Simulation summary

Crystal & Symmetry & Case & Functional & Remark & Result \\
\hline
the gas-phase reaction SiMe2(OMe)2 → SiHMe2(OMe) + HCHO & - & - & ωB97M-V//PBE0-D3(BJ) & not checked against measurements & reaction enthalpy at 298 K 205.9 kJ/mol; Gibbs energy of reaction at 298 K and 1 bar 158 kJ/mol; Gibbs energy of reaction at 500 K and 1 bar 123 kJ/mol; Gibbs energy of reaction at 700 K and 1 bar 89 kJ/mol \\
C & Fd-3m & O on C's site next to O on C's site, charge -2, atom: C with 1 O at 1.36 Å and 3 C at 1.51 to 1.58 Å, 1.4 Å from the defect & PBEsol ΔSCF on r2SCAN geometries & such values missed their lab check & core-level C 1s binding-energy shift (relative to the perfect crystal) -0.25 eV \\
neutral complex [Ni(C$_4$H$_5$NO$_4$)(H$_2$O)$_3$] in water & - & octahedral, triplet, ligand bound by 1 amine N and 2 carboxyl O; ligand, in any protonation state: L-aspartate & B3LYP-D4/C-PCM with no outer waters & - & highest harmonic wavenumber 3829 cm-1 \\
first intermediate in the aqueous cleavage of the Si-Si bond of SiH2(OH)-Si(SiH3)3 (a cluster model of silicon) by HF & - & 3 further explicit waters, etchant at 1 mol/L, associative path; at this point: adduct & B3LYP-D4/C-PCM & - & Si-Si distance (bond to the leaving group) 2.366 Å; Si-F distance (new bond) 1.813 Å; angle between the new bond and the bond to the leaving group 90 degrees \\